Simulation summary

When the reaction Hf-O + NH3 → Hf-NH2 + H-O of one molecule with one Hf-O bond in amorphous-phase HfSiO4 (at one 2.11 Å bond picked as typical, with the attacked Hf bonded to 6 O, and the leaving O to 1 Si and 2 Hf at angles of 92° and 135° to the bond, with the molecule beside it, before it reacts) is calculated with r2SCAN+rVV10 (remark: a learned potential made the glass), the distance of the departing oxygen atom from the attacked hafnium atom is 2.12 angstrom, the distance from the molecule-derived N to the attacked Hf site is 2.30 angstrom, the separation of the migrating hydrogen from the molecule-derived nitrogen is 1.02 angstrom and the O···H distance (leaving atom to transferred atom) is 2.30 angstrom.